We ran r²SCAN + SOC on Pt$_{9}$Pd$_{2}$Mn in P4/mmm, tetragonal and found that its MCA constant is 0.89 MJ/m³, its magnetic anisotropy energy (MAE) is 1.0 meV per magnetic atom, its magnetocrystalline anisotropy field μ₀H_A is 6.3 T, its hardness parameter κ is 2.96 and its upper limit of the energy product is 25 kJ/m³.
We ran DFT-r2SCAN on Al$_{2}$VTa in I4/mmm, tetragonal and found that its distance to the convex hull is 74 meV per atom.
When MnCa$_{2}$O$_{4}$ in I4$_{1}$/acd, tetragonal is calculated with r²SCAN + SOC, the MCA constant is 0.086 MJ/m³ and the magnetic anisotropy energy (MAE) is 0.043 meV per magnetic atom.
When IrBaSi in P4/nmm, tetragonal is calculated with r²SCAN+rVV10, the maximum ρλ over the transport axes is 69.0 ×10⁻¹⁶ Ω m².
When Au$_{2}$Ba$_{6}$I$_{3}$Br in C2/m, monoclinic is calculated with r²SCAN+rVV10, the net spin moment is 0.00 μ_B/atom.
When MgP$_{2}$ in P4$_{3}$2$_{1}$2, tetragonal is calculated with DFT-r2SCAN, the polaronic electron mass is 1.2 m_e.
When Bi$_{2}$Te$_{2}$S in P2$_{1}$/m, monoclinic is calculated with r²SCAN + SOC (remark: The undoped crystal's own electrons and holes change the coefficient by 10 μV/K or more up to 10¹⁹ per cm³ at 300 K, up to 10²⁰ at 600 K and up to 10²¹ at 900 K, and the second set's often at heavier doping and lower temperature too. Those values, of which some even have their sign reversed, hang on the gap, and on giving electrons and holes the same relaxation time. r2SCAN usually makes a gap too narrow. HSE06 gives these bands a gap of 0.18 eV), the S (undoped, second-best conducting axis, 300 K) is -26 μV/K.
When Sn$_{4}$AuRh$_{3}$Ba$_{2}$ in P$\bar{4}$m2, tetragonal is calculated with DFT-r2SCAN, the Au quadrupolar coupling constant C$_{Q}$ (absolute value) is 188 MHz and the highest ν$_{NQR}$(Au) is 93.8 MHz.